CsPO2H2 (space group Pnma), N substituting for P, 1 in 8; r2SCAN; substitution energy E_sub: 5.2 eV
rhombohedral Al6Ge5 (space group R-3c, no. 167), Ge-site Mg (Mg(Ge)) (4-fold site), 1/20 substitution; SCAN (remark: doubtful: it includes the strain energy of another functional's geometry); substitution energy E_sub: 1.7 eV
rhombohedral barium hexafluoridorhodate(IV) (BaRhF6) (space group R-3m, no. 166), F-site Cl (Cl(F)), 1/18 substitution; r2SCAN (remark: doubtful: the reference from which the result counts may be unsound); substitution energy E_sub: 1.8 eV
zinc-blende aluminium antimonide, Al-site W (W(Al)), 1/27 substitution; PET-OMat-S (machine-learned potential); substitution energy E_sub: 3.9 eV
tetragonal La2Ag3GaAl4 (space group P-4m2, no. 115), Ga-site Cd (Cd(Ga)), 1/4 substitution; HSE06; substitution energy E_sub: 0.6 eV
α-Ta2C (space group P-3m1), Cu substituting for Ta, 1 in 18; HSE06; substitution energy E_sub: 3.6 eV
orthorhombic Mg14ZrAl (space group Amm2, no. 38), Mg-site Ag (Ag(Mg)) (site 5 of 7), 1/28 substitution; AM05 (remark: doubtful: it includes the strain energy of another functional's geometry); substitution energy E_sub: -0.4 eV
cubic KNaTa2O6 (space group Fm-3m, no. 225), K-site Ba (Ba(K)), 1/4 substitution; PBEsol (remark: doubtful); substitution energy E_sub: -2.0 eV